DFT results

crystal  space group  method  remark  formation enthalpy [eV per atom]
Mo2VTe4  P-1  PET-OMat-S (machine-learned potential)  -  -0.15
Mg2SnGeO6  C2/m  DFT (PBEsol)  -  -2.07
ZrCr6Ge6  P6/mmm  DFT (PBEsol)  -  -0.26
MnGa4  Im-3m  r2SCAN meta-GGA  -  -0.14
Sc6TeSe4  C2/m  DFT-LDA  doubtful: it includes the strain energy of another functional's geometry  -1.46
LiSmAu2P2  P-3m1  DFT (PBEsol)  -  -0.76
BaMg5Hg2  Immm  OFR2  doubtful: it includes the strain energy of another functional's geometry  -0.27
PbCd4Te5  I4/mmm  PET-MAD-S 1.6 (machine-learned potential)  -  -0.42
H4PbPCl3  R3  SCAN+rVV10  -  -0.65
RbKCuP  P21/m  DFT (PBEsol)  -  -0.30
Au2AgSn4  R-3m  PET-MAD-S 1.6 (machine-learned potential)  -  -0.05
Ca3HfTiO7  I4mm  WC  doubtful: it includes the strain energy of another functional's geometry  -3.20
WV3S4Se2Te2  P3m1  rev-vdW-DF2  -  -0.71
HfSTe  R-3m  r2SCAN meta-GGA  doubtful: it includes the strain energy of another functional's geometry  -1.39
Pt3Cu5  Cmmm  DFT (PBEsol)  -  -0.12
BiSbSeTe2  C2  AM05  doubtful: it includes the strain energy of another functional's geometry  -0.11
RuCo2Ni2Si10  R3m  r2SCAN meta-GGA  -  -0.38
La2AgPb  Fm-3m  DFT (PBEsol)  -  -0.44
ZrW2MoSi4  C2/m  vdW-DF-cx  doubtful: it includes the strain energy of another functional's geometry  -0.05
Ni2SnSb  P-6m2  RPA@r2SCAN  -  -0.30
Ruddlesden–Popper K3Cd2F7  -  DFT (PBEsol)  -  -2.46
Sc2Ti2WAl3  I-4m2  DFT-LDA  doubtful: it includes the strain energy of another functional's geometry  -0.31
NbIr3Al2  P4/mmm  DFT (PBEsol)  -  -0.83
Li4Sc2Al2Se3S5  P1  DFT (PBEsol)  -  -1.34
Y2AuMg  Fm-3m  DFT (PBEsol)  -  -0.44
SnGe5Te6  P2/m  WC  doubtful: it includes the strain energy of another functional's geometry  -0.12
Cs2CoF6  Fm-3m  DFT-LDA  doubtful: it includes the strain energy of another functional's geometry  -2.38
ErZr2Ga4  I4/mmm  DFT (PBEsol)  doubtful  -0.57
TaRh4Al5  P4/mmm  r2SCAN meta-GGA  -  -0.99
Sr2GeO4  I4/mmm  DFT-LDA  doubtful: it includes the strain energy of another functional's geometry  -2.82
BaLa2Hg4  Immm  r2SCAN meta-GGA  -  -0.56
Au2SnSb  Pmc21  DFT (PBEsol)  -  -0.11